Computed values

Calculations on the (0 1 0) face of Hf-Co-Au compound Hf2CoAu (space group P21/m) (6.2 Å thick layer) with rMS-RPBEl (remark: doubtful: it includes the strain energy of another functional's geometry) yield a γ_surf of 2.03 J m⁻².